Ga4 Ir1 Rh1 Y2 (Amm2) by r²SCAN => plasma energy ħω_p 4.56 eV, root mean square (RMS) electron velocity on the Fermi surface 4.86 ×10⁵ m/s, interconnect figure of merit ρλ 12.6 ×10⁻¹⁶ Ω m², ω_p,min 4.10 eV, maximum plasma frequency 5.26 eV, ρλ product along the best axis 10.0 ×10⁻¹⁶ Ω m²
Ba3 Pd4 Sb4 (C2/m) by r2SCAN+rVV10 => plasma energy ħω_p 2.95 eV, root mean square (RMS) electron velocity on the Fermi surface 4.49 ×10⁵ m/s, interconnect figure of merit ρλ 26.4 ×10⁻¹⁶ Ω m², ω_p,min 2.01 eV, maximum plasma frequency 3.61 eV, ρλ product along the best axis 19.1 ×10⁻¹⁶ Ω m²
Co1 Pt2 Rh9 (P4/mmm) by r²SCAN => plasma energy ħω_p 6.12 eV, root mean square (RMS) electron velocity on the Fermi surface 4.07 ×10⁵ m/s, interconnect figure of merit ρλ 5.83 ×10⁻¹⁶ Ω m², ω_p,min 5.66 eV, maximum plasma frequency 6.34 eV, ρλ product along the best axis 5.45 ×10⁻¹⁶ Ω m²
Ti3SiN4 (Pm-3m) by r²SCAN => plasma energy ħω_p 5.80 eV, root mean square (RMS) electron velocity on the Fermi surface 4.93 ×10⁵ m/s, interconnect figure of merit ρλ 8.13 ×10⁻¹⁶ Ω m²